Computed values

Q: What does DFT (r2SCAN) give for the O-decorated V_N near the interface between Si₃N₄ and the polar GaN surfaces (3.9 Å into the GaN from interface 1, the Ga face, (0001), of GaN against Si3N4) (remark: one site in one model; not checked against measurements)?
A: The defect passivation energy with a reservoir of O₂ molecules and a mid-gap Fermi level in GaN (negative for an exothermic reaction) is -5.32 eV and the passivation reaction energy (negative if exothermic) from H2O, releasing H2 (Fermi level at mid-gap of GaN) is -2.84 eV.

Task: estimate the HISS result for a Si dangling bond (backed by two Si and one O) with added O near the interface of HfO2/SiO2 on Si(001) (0.5 Å into the Si from interface 4, the lower (001) face of Si against SiO2) (remark: one site in one model; the site was built around H, so may be tight; a lower structure may be missing; the passivant also bonds to other atoms; includes a wider rearrangement of the stack; not checked against measurements).
Answer: energy change on passivation, with atoms exchanged with O₂ molecules and the Fermi level at the centre of the silicon band gap (negative if energy is released) -3.57 eV and passivation reaction energy (negative if exothermic) from H₂O, releasing H₂, Fermi level at mid-gap of Si -0.81 eV

Q: What does HISS give for a Si dangling bond (backed by three O) with added O near the interface of nitrided SiO2 on Si(001) (5.9 Å into the amorphous SiO2 from interface 1) (remark: one site in one model; the site was built around H, so may be tight; a lower structure may be missing; the passivant also bonds to other atoms; not checked against measurements)?
A: The energy change on passivation, with atoms exchanged with O₂ molecules and the Fermi level at the centre of the silicon band gap (negative if energy is released) is -3.67 eV and the passivation reaction energy (negative if exothermic) from H₂O, releasing H₂, Fermi level at mid-gap of Si is -0.91 eV.